C5FeO5 (space group No. 15) (P = 4 GPa) was studied in r²SCAN+rVV10 (remark: doubtful), where its directionally averaged hole effective mass (harmonic mean) equals 5.189 m₀.
Within r2SCAN, Ag2In2GaSn3 (space group No. 21) (biaxially strained by +2% in the (100) plane) (remark: doubtful: the k-mesh, or the interpolation on it, may be too coarse) is found to have an E_strained − E_unstrained of 2.993 meV atom⁻¹ and an average in-plane stress (tensile positive) of 1.194 GPa.